When Sr2MnHfO6 (space group I4/m) (element: Mn) is calculated with PBEsol+U+V (U and V by linear response), the largest moment of an atom by PBEsol+U+V is 2.67 μB. When TiV15O24 (space group P1) (element: V) is calculated with PBEsol+U+V (U and V by linear response), the largest moment of an atom by PBEsol+U+V is 2.07 μB.